First-principles data

formula & symmetry & case & method & remark & result \\
\hline
an O vacancy with added N near the interface of amorphous HfO2 on amorphous In2O3 & - & 6.5 Å into the amorphous In2O3 from interface 1 & HSE06 & one site in one model; the defect moves or rebonds away from this site; its depth differs with its charge & largest atomic Hirshfeld spin population, on N, charge state +4 0.56 Bohr magnetons \\
monoclinic HfO$_2$ & No. 14 & complex formed by hafnium-site aluminum and hafnium-site tungsten (Al$_\text{Hf}$–W$_\text{Hf}$), charge 0, spin 1/2, about C1 symmetry, nucleus: O with 1 W at 1.96 Å and 2 Hf at 2.13 to 2.17 Å, 1.96 Å from the atom with the most spin & DD-PBE0 on HSE06 geometries & - & ¹⁷O isotropic hyperfine coupling constant 0.66 MHz; anisotropic ¹⁷O hyperfine coupling constant b (A∥ = a + 2b) -7.20 MHz; nuclear quadrupole coupling constant of ¹⁷O -3.69 MHz; atomic spin population (Voronoi partitioning) 0.045 electrons \\
ligand-exchange pathway from MoO$_2$Br$_2$ + SiCl(CH$_3$)$_3$ to MoO$_2$BrCl + SiBr(CH$_3$)$_3$ in the gas phase & - & - & r2SCAN-D4//ωB97X-D3(BJ) & not checked against measurements & activation enthalpy at 298 K relative to the separated reactants on the singlet surface 108.0 kJ/mol \\
(100) crystal plane of beta-phase ZrF$_4$, as a surface & - & reaction Zr* + 4 F* + 2 NMe3(g) → Zr vacancy + ZrF4(NMe3)2(g) at a top Zr atom (originally bonded to 6 F), surface unit cell of 1.54 nm² & r2SCAN+rVV10 & not checked against measurements & energy change of the overall reaction per etched atom 1.23 eV \\